1. non-crystalline In–Ga–Zn oxide with [In]:[Ga]:[Zn] = 3:2:1, O atom (neighbours Ga at 1.90 Å (which has 4 O), Ga at 1.95 Å (5 O), In at 2.07 Å (6 O)), defect-free, quenched sample 3, 1 eV broadening, energy scale calibrated to ZnO's measured peak: r²SCAN with a full core hole (remark: such values missed their lab check; a learned potential made the glass) O K-edge absorption onset at a cross section of 0.25 Mb 531.99 eV, normalized first moment of the O K-edge XAS spectrum over 528–548 eV 539.02 eV, energy position of peak 1 of 3 in the O K-edge X-ray absorption near-edge structure 534.0 eV, O K-edge absorption peak energy (2nd of 3 peaks) 538.1 eV, O K-edge absorption peak energy (3rd of 3 peaks) 543.7 eV
2. amorphous form of Ga2O3, O atom (neighbours Ga at 1.82 Å (which has 5 O), Ga at 1.82 Å (4 O), Ga at 1.93 Å (5 O)), defect-free, quenched sample 7, 1 eV broadening, energy scale calibrated to ZnO's measured peak: r²SCAN with half a core hole (remark: such values missed their lab check; a learned potential made the glass) O K-edge absorption onset at a cross section of 0.25 Mb 533.36 eV, normalized first moment of the O K-edge XAS spectrum over 528–548 eV 539.74 eV, energy position of peak 1 of 3 in the O K-edge X-ray absorption near-edge structure 535.4 eV, O K-edge absorption peak energy (2nd of 3 peaks) 538.4 eV, O K-edge absorption peak energy (3rd of 3 peaks) 540.8 eV
3. amorphous InGaZnO4 of low density (4.75 g/cm³), O atom (neighbours Ga at 1.80 Å (which has 4 O), Ga at 1.86 Å (4 O), Ga at 2.27 Å (4 O); 2.59 Å from the defect) at an O vacancy (charge 0; the missing O was bonded to 2 In and 1 Ga; nearest metals Ga at 1.4 Å, In at 2.0 Å, In at 2.0 Å, Ga at 3.1 Å and Zn at 3.1 Å), 1 eV broadening, energy scale calibrated to ZnO's measured peak: r²SCAN with half a core hole (remark: such values missed their lab check; a learned potential made the glass) O K-edge absorption onset at a cross section of 0.25 Mb 531.56 eV, normalized first moment of the O K-edge XAS spectrum over 528–548 eV 538.59 eV, energy position of peak 1 of 2 in the O K-edge X-ray absorption near-edge structure 534.2 eV, O K-edge absorption peak energy (2nd of 2 peaks) 537.5 eV
4. amorphous In-Zn oxide (In:Zn = 1:5), O atom (neighbours Zn at 2.04 Å (which has 4 O), Zn at 2.06 Å (4 O), Zn at 2.07 Å (4 O), In at 2.36 Å (6 O), In at 2.52 Å (6 O)), defect-free, quenched sample 5, 1 eV broadening, energy scale calibrated to ZnO's measured peak: LAK with a full core hole on r²SCAN geometries (remark: such values missed their lab check; a learned potential made the glass) O K-edge absorption onset at a cross section of 0.25 Mb 531.66 eV, normalized first moment of the O K-edge XAS spectrum over 528–548 eV 538.02 eV, energy position of peak 1 of 2 in the O K-edge X-ray absorption near-edge structure 533.3 eV, O K-edge absorption peak energy (2nd of 2 peaks) 537.4 eV
5. non-crystalline In–Ga–Zn oxide with [In]:[Ga]:[Zn] = 4:2:3, O atom (neighbours Ga at 1.86 Å (which has 4 O), Ga at 1.88 Å (5 O), Zn at 2.04 Å (5 O), Ga at 2.31 Å (5 O)), defect-free, quenched sample 6, 1 eV broadening, energy scale calibrated to ZnO's measured peak: r²SCAN with half a core hole (remark: such values missed their lab check; a learned potential made the glass) O K-edge absorption onset at a cross section of 0.25 Mb 533.00 eV, normalized first moment of the O K-edge XAS spectrum over 528–548 eV 539.37 eV, energy position of peak 1 of 2 in the O K-edge X-ray absorption near-edge structure 535.9 eV, O K-edge absorption peak energy (2nd of 2 peaks) 539.6 eV
6. amorphous In-Ga-Zn oxide (In:Ga:Zn = 10:1:1), O atom (neighbours Ga at 1.84 Å (which has 4 O), In at 2.02 Å (6 O), In at 2.10 Å (6 O); 2.98 Å from the defect) at an O vacancy (charge 0; the missing O was bonded to 2 Ga and 1 Zn; nearest metals Ga at 1.5 Å, Ga at 1.7 Å, Zn at 2.1 Å, Ga at 3.2 Å and In at 3.5 Å), 1 eV broadening, energy scale calibrated to ZnO's measured peak: LAK with a full core hole on r²SCAN geometries (remark: such values missed their lab check; a learned potential made the glass; it may ionize in a larger cell) O K-edge absorption onset at a cross section of 0.25 Mb 532.11 eV, normalized first moment of the O K-edge XAS spectrum over 528–548 eV 538.83 eV, energy position of peak 1 of 2 in the O K-edge X-ray absorption near-edge structure 533.6 eV, O K-edge absorption peak energy (2nd of 2 peaks) 538.1 eV
7. amorphous In-Zn-O with In:Zn = 5:1, O atom (neighbours In at 2.11 Å (which has 6 O), In at 2.11 Å (5 O), In at 2.22 Å (5 O), In at 2.46 Å (6 O)), defect-free, quenched sample 4, 1 eV broadening, energy scale calibrated to ZnO's measured peak: LAK with a full core hole on r²SCAN geometries (remark: such values missed their lab check; a learned potential made the glass) O K-edge absorption onset at a cross section of 0.25 Mb 531.32 eV, normalized first moment of the O K-edge XAS spectrum over 528–548 eV 538.01 eV, energy position of peak 1 of 3 in the O K-edge X-ray absorption near-edge structure 532.7 eV, O K-edge absorption peak energy (2nd of 3 peaks) 540.1 eV, O K-edge absorption peak energy (3rd of 3 peaks) 545.7 eV
8. amorphous In-Ga-O with In:Ga = 3:1, O atom (neighbours Ga at 1.91 Å (which has 4 O), Ga at 2.06 Å (5 O), In at 2.24 Å (6 O), In at 2.30 Å (5 O); 2.44 Å from the defect) at an O vacancy (charge 0; the missing O was bonded to 2 In and 1 Ga; nearest metals In at 1.9 Å, In at 2.1 Å, Ga at 2.1 Å, In at 3.4 Å and In at 3.5 Å), 1 eV broadening, energy scale calibrated to ZnO's measured peak: r²SCAN with a full core hole (remark: such values missed their lab check; a learned potential made the glass; it may ionize in a larger cell) O K-edge absorption onset at a cross section of 0.25 Mb 531.45 eV, normalized first moment of the O K-edge XAS spectrum over 528–548 eV 538.48 eV, energy position of peak 1 of 5 in the O K-edge X-ray absorption near-edge structure 533.3 eV, O K-edge absorption peak energy (2nd of 5 peaks) 536.4 eV, O K-edge absorption peak energy (3rd of 5 peaks) 539.5 eV, 4th peak energy in O K-XANES (of 5 peaks) 542.4 eV
9. non-crystalline In–Ga–Zn oxide with [In]:[Ga]:[Zn] = 1:4:1, O atom (of a hydroxyl; neighbours Ga at 1.86 Å (which has 4 O), Zn at 2.02 Å (5 O); H at 0.969 Å; 0.97 Å from the defect) at interstitial H (charge +1; as a hydroxyl; nearest metals Ga at 2.3 Å, Zn at 2.5 Å, Ga at 2.5 Å, Ga at 2.5 Å and Zn at 2.8 Å), 1 eV broadening, energy scale calibrated to ZnO's measured peak: r²SCAN with half a core hole (remark: such values missed their lab check; a learned potential made the glass) O K-edge absorption onset at a cross section of 0.25 Mb 534.42 eV, normalized first moment of the O K-edge XAS spectrum over 528–548 eV 540.33 eV, energy position of peak 1 of 3 in the O K-edge X-ray absorption near-edge structure 537.1 eV, O K-edge absorption peak energy (2nd of 3 peaks) 539.4 eV, O K-edge absorption peak energy (3rd of 3 peaks) 542.8 eV
10. amorphous In-Ga-O with In:Ga = 2:1, O atom (neighbours Ga at 1.80 Å (which has 4 O), Ga at 1.81 Å (4 O); 1.99 Å from the defect) at an O vacancy (charge 0; the missing O was bonded to 2 In and 1 Ga; nearest metals In at 1.7 Å, In at 1.7 Å, Ga at 2.6 Å, Ga at 3.1 Å and Ga at 3.3 Å), 1 eV broadening, energy scale calibrated to ZnO's measured peak: r²SCAN with a full core hole (remark: such values missed their lab check; a learned potential made the glass; it may ionize in a larger cell) O K-edge absorption onset at a cross section of 0.25 Mb 531.72 eV, normalized first moment of the O K-edge XAS spectrum over 528–548 eV 538.58 eV, energy position of peak 1 of 3 in the O K-edge X-ray absorption near-edge structure 534.6 eV, O K-edge absorption peak energy (2nd of 3 peaks) 537.3 eV, O K-edge absorption peak energy (3rd of 3 peaks) 544.7 eV
11. amorphous Ga-Zn-O with Ga:Zn = 2:1, O atom (neighbours Ga at 1.82 Å (which has 4 O), Ga at 1.83 Å (4 O), Zn at 2.01 Å (5 O)), defect-free, quenched sample 7, 1 eV broadening, energy scale calibrated to ZnO's measured peak: r²SCAN with a full core hole (remark: such values missed their lab check; a learned potential made the glass) O K-edge absorption onset at a cross section of 0.25 Mb 532.30 eV, normalized first moment of the O K-edge XAS spectrum over 528–548 eV 538.79 eV, energy position of peak 1 of 4 in the O K-edge X-ray absorption near-edge structure 534.6 eV, O K-edge absorption peak energy (2nd of 4 peaks) 536.9 eV, O K-edge absorption peak energy (3rd of 4 peaks) 539.0 eV, 4th peak energy in O K-XANES (of 4 peaks) 544.8 eV
12. amorphous In-Ga-Zn oxide (In:Ga:Zn = 3:1:1), O atom (neighbours In at 2.03 Å (which has 6 O), In at 2.05 Å (6 O), In at 2.10 Å (6 O)), defect-free, quenched sample 8, 1 eV broadening, energy scale calibrated to ZnO's measured peak: r²SCAN with half a core hole (remark: such values missed their lab check; a learned potential made the glass) O K-edge absorption onset at a cross section of 0.25 Mb 531.40 eV, normalized first moment of the O K-edge XAS spectrum over 528–548 eV 538.73 eV, energy position of peak 1 of 4 in the O K-edge X-ray absorption near-edge structure 533.1 eV, O K-edge absorption peak energy (2nd of 4 peaks) 535.2 eV, O K-edge absorption peak energy (3rd of 4 peaks) 538.5 eV, 4th peak energy in O K-XANES (of 4 peaks) 541.5 eV